Calculations on a surface O atom (bonded to H and Si, and to Hf of the adsorbate; donating an H bond to O; 0.8 Å below the adsorbate-free surface's top heavy atom) beside the adsorbed product of the step O-H* + HfCl4 → O-HfCl3* + HCl on amorphous SiO2 with a surface OH density of 4.1 nm⁻² (surface coverage 0.69 nm⁻²) with HSE06 ΔSCF on r2SCAN+rVV10 geometries (remark: its lab check passed, but had no case like this; one small patch, and a learned potential made the glass; the surface is metastable, as it has a lower form; the product may have lower forms) yield a core-level O 1s binding energy (from the vacuum level of the adsorbate-free surface, calibrated to one measured line) of 539.61 eV and a core-level O 1s binding-energy shift (relative to the substrate's own line) of 1.44 eV.